DFT results

When the initial uptake of bis(ethylcyclopentadienyl)ruthenium after the inhibitor C6H6 (100 Pa; a layer with a one-molecule gap in each cell wherever it stays) on bare Ru(0001) versus amorphous Si3N4 with 4.3 NH2 and 4.3 NH per nm² (precursor at 10 Pa) is calculated with transition-state theory on rev-vdW-DF2//r2SCAN+rVV10 (no better than guessing on published processes) (remark: this method missed its lab check on sticking probabilities; first steps on ideal surfaces, not a film's selectivity; one patch of a glass that a learned potential made; the slab has a lower form; this approach missed its lab check on selectivity; uptake on Ru(0001) is rough; uptake on Si3N4 is rough), the log10 of the uptake rate ratio of Ru(0001) to Si₃N₄ at 150 °C is 18.7.